{"compound": "MgCd2Hg2Te5", "space_group": "Cm", "system": "Ga substituting for Hg (site 1 of 2), 1 in 6", "method": "HSE06", "calculated widest gap near the Fermi level [eV]": 0.982, "calculated gap between filled and empty levels [eV]": 0.000}